DFT results

## Sr$_{2}$PtZn$_{3}$Ga$_{4}$ (P$\bar{4}$m2)
optB88-vdW results
V/N: 21.0 Å³ per atom

## NiCu$_{4}$ (I4/mmm)
PET-OMat-S (machine-learned potential) results
softest optical mode frequency at q = 0 (negative if unstable): 109.6 cm⁻¹

## ZrNb2MoB4 (R-3m)
PET-OMAD-S (machine-learned potential) results
V/N: 12.2 Å³ per atom

## CrIr3Ru2 (Amm2)
PBEsol results
V/N: 13.3 Å³ per atom

## Sc$_{4}$P$_{2}$Se$_{3}$ (C2/m)
PBEsol results
enthalpy of formation: -1.46 eV/atom

## Fe$_{2}$Ni$_{9}$Pb (P4/mmm), at the lattice parameters of Fe$_{2}$Ni$_{9}$Ge
HSE06 results
computed energy band gap: 0.00 eV

## α-B, +0.8% uniaxial deformation along [11$\bar{2}$0]
r²SCAN results
remark: doubtful: two programs disagree under PBEsol
m$_{e}$*: 0.63 mₑ
experimental value: unstrained B (β-rhombohedral, R-3m): electron mass = 4.5 m_e

## Ca$_{2}$Zn$_{4}$AlGa$_{3}$ (C222)
r²SCAN results
V/N: 18.8 Å³ per atom

## WRu$_{2}$Pt (Amm2), (001) in-plane biaxial strain of -1%
mBEEF results
V/N: 14.0 Å³ per atom

## C4F12O5Sb2 (C2/c), at 1 GPa
HSE06+D3(BJ) results
remark: without LO-TO splitting
top zone-centre optical mode: 1714 cm⁻¹

## hcp Al, -0.8% uniaxial deformation along [0001]
OFR2 results
density of states within about 0.2 eV of the Fermi energy: 0.414 states/eV per atom
average electron speed at the Fermi level: 14.34 10⁵ m/s

## In$_{4}$GaAs$_{5}$ (R$\bar{3}$m)
PBEsol results
V/N: 21.8 Å³ per atom

## Pb$_{2}$Cd$_{4}$SSe$_{5}$ (P3m1)
r2SCAN+rVV10 results
m$_{e}$*: 0.22 mₑ

## VNi7 (Fm-3m)
HISS results
density of states within about 0.2 eV of the Fermi energy: 0.168 states/eV per atom
spin polarization P close to the Fermi level: 53.03 %
maximum local spin moment: 2.373 Bohr magnetons

## A15 V$_{3}$Sn
r²SCAN results
enthalpy of formation: -0.11 eV/atom
experimental value: formation enthalpy = -66.9 kJ/mol, or -0.173 eV/atom (cubic, 298 K)

## BaPd$_{2}$S$_{4}$ (P2$_{1}$/m), (001) in-plane biaxial strain of +1.6%
PBEsol results
m$_{e}$*: 1.17 mₑ

## SrO$_{2}$ (I4/mmm), under 12 GPa pressure
MVS results
remark: doubtful
hole effective mass (harmonic mean over directions): 2.184 mₑ

## Li2HgGeS2Se2 (Fmm2), -2% biaxial strain in the (001) plane
PBEsol results
computed direct gap E$_{g}$,dir: 1.212 eV

## CBr4 (I-42m), at 2 GPa
LDA results
hole effective mass (harmonic mean over directions): 0.901 mₑ

## Ta$_{3}$Ni (Cmmm), under 8 GPa pressure
r²SCAN results
V/N: 15.5 Å³ per atom

## SnPb$_{2}$STe$_{2}$ (P$\bar{3}$m1)
r²SCAN results
density: 7.296 g/cc
nearest-neighbor distance averaged over all atoms: 3.099 Å
cell parameter a: 4.452 Å
unit-cell edge length c: 10.88 Å
average distance from the Pb site to its 6 nearest neighbors: 3.137 Å

## Cr$_{4}$ZrSe$_{8}$ (P$\bar{3}$m1), ferromagnetic (10$\bar{1}$0) planes stacked antiferromagnetically
PBEsol results
V/N: 19.3 Å³ per atom

## BSiAsN$_{4}$ (R3)
N12 results
V/N: 12.6 Å³ per atom

## Ta$_{2}$CuCS$_{2}$ (P3m1)
PBEsol results
enthalpy of formation: -0.79 eV/atom

## CdP2 (Pna21), at 2 GPa
PBEsol results
m$_{e}$*: 0.49 mₑ

## UGa (Cmmm), relaxed from Cmcm
PBEsol results
remark: doubtful
density of states within about 0.4 eV of the Fermi energy: 1.978 states/eV per atom
maximum local spin moment: 0.910 Bohr magnetons

## RuCoNi$_{2}$ (Imm2), -0.75% uniaxial deformation along [001]
PBEsol results
cell parameter a: 2.524 Å
unit-cell parameter b: 8.180 Å
unit-cell edge length c: 4.348 Å
density: 10.27 g/cc
nearest-neighbor distance averaged over all atoms: 2.495 Å
shortest Co nearest-neighbour distance: 2.494 Å

## HfSnS2Se2 (P-3m1)
vdW-DF-cx results
remark: doubtful: it includes the strain energy of another functional's geometry
enthalpy of formation: -0.98 eV/atom

## Ruddlesden-Popper Ba$_{4}$Zr$_{3}$S$_{10}$ (I4/mmm), uniaxial strain ∥ [110]: +3%, transverse dimensions constant
HSE06 results
nearest-neighbor distance averaged over all atoms: 2.703 Å
shortest S nearest-neighbour distance: 2.477 Å
longest center-to-vertex distance in the S coordination polyhedron: 2.590 Å

## Pd$_{5}$Al$_{3}$ (Cmmm)
PET-OMat-S (machine-learned potential) results
V/N: 14.7 Å³ per atom

## HfZrVSe6 (R3)
MACE-MPA-0 (machine-learned potential) results
remark: doubtful: it includes the strain energy of another functional's geometry
enthalpy of formation: -1.07 eV/atom

## Ti$_{2}$MoCo (Fm$\bar{3}$m)
LAK results
density of states within about 0.2 eV of the Fermi energy: 0.894 states/eV per atom
average electron speed at the Fermi level: 3.359 10⁵ m/s